Task: estimate the HSE06 hybrid DFT result for the O_{i} defect in polar orthorhombic HfO2 (Pca21) (charge +1, spin 1/2, about C1 symmetry, nucleus: O with 3 Hf at 2.04 to 2.17 Å, 2.43 Å from the atom with the most spin) (remark: this charge is never the stable one; the electron may be partly the host's own).
Answer: isotropic part of the ¹⁷O hyperfine tensor -5.59 MHz, ¹⁷O dipolar hyperfine coupling T (A∥ = a_iso + 2T) -8.14 MHz, ¹⁷O nuclear quadrupole coupling e²Qq/h 1.44 MHz, quadrupolar asymmetry parameter η_Q 0.76, Voronoi spin population of the atom 0.045 electrons and spin-up minus spin-down s occupation in the atom's PAW sphere 0.001 electrons

Task: estimate the r2SCAN+rVV10 result for AlMe3 adsorbed on GaAs(110), with one OH on each top Ga and one H on each top As (coverage 0.74 per nm², intact) (remark: the surface is metastable, as it has a lower form; at best metastable, as a reacted form is lower in r2SCAN+rVV10).
Answer: energy cost of deforming the surface to its adsorbed geometry 0.25 eV, deformation energy of the adsorbate 0.36 eV, interaction energy (E_int) of the distorted fragments, adsorbate and surface -2.20 eV and nonlocal dispersion contribution to the adsorption energy -0.31 eV

Task: estimate the r2SCAN meta-GGA result for interstitial H in non-crystalline In2O3 (180-atom sample no. 5) (remark: a learned potential made the glass; not checked against measurements; the RPA puts such levels lower in energy; the trap may ionise in a larger cell).
Answer: defect level +1/-1 below E_C (positive = below the CBM), with each charge state at its minimum-energy site -1.18 eV

Q: What does RPBE//rev-vdW-DF2 give for the splitting of surface-bound MoNF into surface-bound MoF and one nitrogen adatom on the (001) face of beta-Mo2N terminated by molybdenum and nitrogen (remark: this method puts whole depositions too far uphill)?
A: The reaction energy relative to isolated adsorbed species, without coadsorbate interactions is 0.33 eV.

Task: estimate the RPBE//rev-vdW-DF2 result for AlH(CH3)Cl* → Al(CH3)Cl* + H* on Al/Ir-terminated IrAl(110) (remark: no saddle was found on the path).
Answer: E_a,app along the proposed path (gas-phase reactant as reference) -2.10 eV

Task: estimate the r2SCAN meta-GGA result for an O atom (bonded to 2 In and 2 Zn; 3.81 Å from the defect) at interstitial H (charge +1; as a hydroxyl; nearest metals Zn at 2.2 Å, In at 2.5 Å, In at 2.6 Å, Ga at 2.6 Å and In at 2.7 Å) in glassy InGaZnO4 (remark: such values missed their lab check; a learned potential made the glass).
Answer: ¹⁷O C_Q -3.19 MHz and η_Q 0.03

Q: What does RPBE give for Rh (Fm-3m) (under a constant hydrostatic pressure of 8 GPa)?
A: The unit-cell parameter a is 3.814 angstrom.
Experimentally, Rh (fcc, Fm-3m) at ambient pressure has a = 3.804 Å (298 K).

Task: estimate the LAK on r2SCAN geometries result for an H atom (of a hydroxyl; nearest O at 0.981 and 1.80 Å; its O has In at 2.12 Å (which has 5 O), In at 2.14 Å (5 O)) at interstitial H (charge +1; as a hydroxyl; nearest metals In at 2.6 Å, In at 2.7 Å, In at 2.7 Å, Zn at 2.9 Å and Ga at 3.0 Å) in amorphous InGaZnO_x (In/Ga/Zn molar ratio 3/1/2) (remark: such values missed their lab check, which had only other elements; a learned potential made the glass; the structure isn't a minimum in HSE06).
Answer: quadrupolar coupling C_Q(²H) 0.240 MHz and η_Q 0.08

Q: What does ωB97X-D3(BJ) give for the transition structure for formation of TiHCl3 and SiCl(CH3)3 via gas-phase ligand exchange of TiCl4 with SiH(CH3)3 (singlet path)?
A: The breaking Ti–Cl bond length is 2.34 angstrom, the bond order (Mayer) of the Ti–Cl bond undergoing cleavage is 0.74, the breaking Si–H bond length is 1.70 angstrom, the bond order (Mayer) of the Si–H bond undergoing cleavage is 0.35, the Ti···H separation in the nascent bond is 1.74 angstrom and the BO_Mayer(Ti–H) of the forming bond is 0.56.

Task: estimate the r2SCAN+rVV10 with HSE06 band edges result for the Ge_{W} defect in tungstenite (WS2) (P63/mmc) (with the pure elements as reservoirs) (remark: not checked against measurements).
Answer: defect formation enthalpy with the Fermi energy at midgap 4.97 eV and favoured charge state with the Fermi energy at the middle of the band gap -1 e

Q: What does r2SCAN+rVV10 give for perovskite SrTiO3 ((001) film at -2% biaxial strain, space group I4cm) (remark: not checked against measurements)?
A: The oxygen character of the valence-band-edge states is 0.97 and the relative contribution of Ti orbitals to the CB edge is 0.95.

Q: What does r2SCAN+rVV10 give for a surface Mo atom (bonded to 10 Mo, and to C and Co of the adsorbate; level with the adsorbate-free surface's top heavy atom) beside the adsorbed product of the step CoCp(CO)2 → Co(C5H5)(CO)* + CO* on bare Mo(110) (coverage 0.89 per nm²) (remark: the product may have lower forms)?
A: The length of the shortest molybdenum–molybdenum bond is 2.60 angstrom, the maximum Mo–Mo bond length is 3.28 angstrom, the distance from surface Mo to the bonded C atom of the adsorbate is 2.28 angstrom and the distance from surface Mo to the bonded Co atom of the adsorbate is 2.43 angstrom.

Task: estimate the RPBE on rescaled r2SCAN geometries result for the S_{i} defect in cubic Al3Sc (Pm-3m) (most stable site, S next to 5 Al, host Al displaced off the lattice sites, S taken from H2S with release of H2) (remark: not checked against measurements).
Answer: energy of solution ΔE_sol (ZPE not included) 2.39 eV and solution energy E_sol with r²SCAN ZPE 2.30 eV

Task: estimate the PBE0-D3(BJ)//ωB97X-D3(BJ) result for the gas-phase dissociative ionization e⁻ + C5Me5 → C10H14⁺ (SMILES C=C1C(C)=C(C)C(C)=C1C) + H + 2 e⁻ (parent molecule: pentamethylcyclopentadienyl radical) (remark: not checked against measurements).
Answer: thermodynamic threshold (T = 0 K) 9.16 eV

Task: estimate the r2SCAN meta-GGA result for polar o-HfO2 with 6.25% of the cations replaced by Ce ((001) film at +3% biaxial strain, one quasi-random Hf30Ce2O64 cell) (remark: not checked against measurements).
Answer: mean static dielectric constant at fixed strain 28.5, clamped out-of-plane dielectric constant of the film (static) 29.7, ⟨ε_∞⟩ 4.82, static relative permittivity ε_r along the long axis a at constant strain 21.3, clamped static relative permittivity along b 34.4 and static relative permittivity ε_r along the polar c-axis at constant strain 29.7

Q: What does PBE0-D3(BJ) give for gaseous Ge(SMe)4?
A: The central-atom-to-ligand Ge-S distance is 2.210 angstrom, the IAO partial charge of the central Ge atom is 0.63 e and the Bader partial charge on the Ge centre is 1.46 e.

Task: estimate the rev-vdW-DF2//r2SCAN+rVV10 result for the reaction OH* + Si(OH)(OtBu)3 → C12H27O4Si* + H2O (Si(OH)(OtBu)3 = tris(tert-butoxy)(hydroxy)silane) on SiOCH, modeled as methylated amorphous SiO2 with 2.8 Si-CH3 and 1.4 OH per nm² (1.45 nm² cell) (remark: r2SCAN+rVV10 missed its lab check on barriers; one patch of a glass that a learned potential made; the slab may have a lower form).
Answer: activation energy E_a referenced to the adsorbed state 1.46 eV and transition-state energy relative to the separated reactants 0.47 eV

Task: estimate the LC-ωPBE-D3(BJ)/SMD//B3LYP-D4 result for Ge–H bond cleavage by F⁻ in the germanium cluster model Ge(GeH3)2(OH)–H in aqueous solution (3 further explicit waters, etchant at 1 mol/L, direct path with no adduct) (remark: this method missed its lab check; the change with temperature is unreliable; rough, as its top isn't a saddle; ωB97M-V's barriers for Ge and SiGe are far above those from measured etch rates).
Answer: log10 of the Eyring rate constant per bond (s⁻¹) at 80 °C and 1 M etchant -12.1

Task: estimate the scalar-relativistic LDA result for an isolated pair of neutral Ag and Sb atoms (lowest electronic state found, spin-unrestricted) (remark: unlike r2SCAN's).
Answer: twice the total spin projection (2S_z) at 0.5 Å 2

Q: What does HSE06 on r2SCAN geometries give for Zn_i at the interstitial-type Frank partial in cubic Si (Fd-3m) (Burgers vector 1/3⟨111⟩, line along ⟨110⟩, fault plane (111), core structure: 5/7 ring, with every atom fourfold, one defect per 15.4 Å of line) (remark: the same calculation in r2SCAN missed its lab check)?
A: The defect–dislocation binding energy at midgap E_F, q = 0 at the core and q = +1 in the bulk, positive for attraction is 1.34 eV, the binding energy to the dislocation in charge state +1 (positive = attractive) is 1.06 eV and the binding energy to the dislocation in charge state 0 (positive = attractive) is 1.51 eV.

Task: estimate the transition-state theory on rev-vdW-DF2//r2SCAN+rVV10 result for CF3COOH adsorbed on amorphous Al2O3 surface with an OH density of 7.2 nm⁻² (1.11 nm² cell, gas at 10 Pa) (remark: not checked against measurements; one patch of a glass that a learned potential made; the slab has a lower form).
Answer: log10 of the equilibrium site occupancy (fraction of sites) by the intact molecule at 250 °C, neglecting reactions -2.3

Task: estimate the PW6B95-D3(BJ)//ωB97X-D3(BJ) result for the gas-phase ligand exchange CrO2Cl2 + Zn(C2H5)2 → CrO2(C2H5)Cl + Zn(C2H5)Cl (remark: not checked against measurements; a species has a lower, rearranged form).
Answer: enthalpy change from reactants to products at 298 K -102.3 kJ/mol

Task: estimate the B2GP-PLYP-D3(BJ)//ωB97X-D3(BJ) result for the gas-phase dissociative electron attachment e⁻ + AlH2(NEtMe) → AlH2 + NEtMe⁻ (remark: not checked against measurements).
Answer: thermodynamic threshold (T = 0 K) 3.47 eV

Q: What does optB88-vdW//rev-vdW-DF2 give for the reaction Pt(acac)2(g) + H2(g) → Pt(s) + 2 CH3C(O)CHCCH2(g) + 2 H2O(g) (acac: acetylacetonate) (remark: this method missed its lab check, putting depositions too far uphill)?
A: The electronic contribution to the reaction energy is 2.39 eV, the Gibbs free energy change at 200 °C for gaseous reactants and products each at 1 bar is 0.29 eV, the Gibbs free energy change at 300 °C for gaseous reactants and products each at 1 bar is -0.13 eV and the Gibbs free energy change at 400 °C for gaseous reactants and products each at 1 bar is -0.54 eV.

Task: estimate the optB88-vdW//PBE0-D3(BJ) result for the gas-phase reaction Al(dmap)(CH3)2 → Al(CH3N(CH2)CH2CH(CH3)O)(CH3) + CH4 (dmap: 1-dimethylamino-2-propoxide) (remark: the same calculation in ωB97M-V missed its lab check on main-group barriers).
Answer: ΔH‡ at 298 K for one step 223.0 kJ/mol

Q: What does harmonic transition-state theory on r2SCAN+rVV10//rev-vdW-DF2 give for the reaction iPr-amd* → CH3CH(CH2)NC(CH3)NCH(CH3)CH3* + H* on Co(0001) (iPr-amd: N,N'-diisopropylacetamidinate) (remark: the same calculation in rev-vdW-DF2 missed its lab check on barriers; its magnetic state may differ from rev-vdW-DF2's)?
A: The log10 of the forward rate constant in s⁻¹ at 200 °C is 4.4, the log10 of the forward rate constant in s⁻¹ at 300 °C is 5.7, the log10 of the forward rate constant in s⁻¹ at 400 °C is 6.7 and the log10(k_rev/s⁻¹) at 300 °C, per site at unit coverages is 2.9.

Q: What does r2SCAN+rVV10 give for P21/c ZrO2 with 6.25% of the cations replaced by Y, charge-balanced by O vacancies at 1.56% site concentration (clamped to the polar phase's (111) plane at +2% biaxial strain, in its own lowest orientation, one quasi-random Zr30Y2O63 cell) (remark: not checked against measurements)?
A: The energy above the polar Pca2_1 film is 0.4 meV per formula unit.

Task: estimate the HSE06 on r2SCAN geometries result for an O atom (bonded to 3 Ga; 2.50 Å from the defect) at an O vacancy (charge +2; the missing O was bonded to 2 Ga and 1 Zn; nearest metals Zn at 2.2 Å, Ga at 2.3 Å, Ga at 2.3 Å, Ga at 3.0 Å and Ga at 3.2 Å) in amorphous In-Ga-Zn oxide (In:Ga:Zn = 1:2:1) (remark: such values missed their lab check; a learned potential made the glass).
Answer: ¹⁷O C_Q 6.42 MHz

Q: What does r2SCAN+rVV10//rev-vdW-DF2 give for SiClCH3 on the Si-terminated C49-TiSi2(021) surface (a < c < b) (remark: the same calculation in rev-vdW-DF2 missed its lab check)?
A: The formation energy ΔE_f with respect to gaseous CH4, SiH4, HCl and H2 is -1.44 eV.

Q: What does ωB97M-V//ωB97X-D3(BJ) give for the electron-induced dipolar dissociation of gaseous BHI into H⁻ and BI⁺ (remark: not checked against measurements)?
A: The thermodynamic threshold (T = 0 K) is 11.37 eV.

Task: estimate the DFT-LDA result for Pca2₁ Hf0.5Zr0.5O2 with 6.25% Ca on cation sites, compensated by vacancies on 3.12% of O sites ((001) film at 0% biaxial strain, one quasi-random Hf15Zr15Ca2O62 cell, single domain, axis 1 the long one and 3 along the polarization as counted from fluorite) (remark: not checked against measurements).
Answer: C11 373 GPa, C22 376 GPa, C33 378 GPa, C23 134 GPa, C13 134 GPa and C12 162 GPa

Task: estimate the ωB97M-V/SMD//B3LYP-D4 result for Si(CH3)(NH2)2-NHSiH3 (SiCN cluster model) + HF + H3O⁺ at TS1 of aqueous Si-N bond cleavage (3 further explicit waters, etchant at 1 mol/L, its parts already together, associative path; at this point: Si-F forms).
Answer: Si–N(leaving group) Wiberg bond index 0.92, intrinsic atomic orbital (IAO) charge on the Si center 1.71 e, IAO atomic charge on the departing N atom -1.15 e and Wiberg bond index of the forming Si–F bond 0.12